First-principles data

Crystal, Symmetry, Case, Functional, Result
CrPtPd6, No. 123, "Pt-site Ga, 1-in-4 replacement", mBEEF, electronic density of states near the Fermi level (within about 0.4 eV) 1.177 states/eV per atom; spin polarization around the Fermi energy 35.47 %; max. atomic spin moment m_s 3.561 Bohr magnetons
Ti6Ga2C, P-62m, "neutral C-on-Ga antisite, 27-atom cell", r2SCAN meta-GGA, electronic density of states near the Fermi level (within about 0.4 eV) 0.804 states/eV per atom
Sc2Pt4AlSi, No. 38, "Pt-site Ag (next to 2 Al, 4 Pt, 4 Sc and 1 Si), 1-in-24 replacement", DFT (PBEsol), electronic density of states near the Fermi level (within about 0.4 eV) 0.324 states/eV per atom
Ba2WAlO6, No. 139, "neutral vacancy on the Ba sublattice, simulation box of 30 atoms", r2SCAN meta-GGA, electronic density of states near the Fermi level (within about 0.4 eV) 0.345 states/eV per atom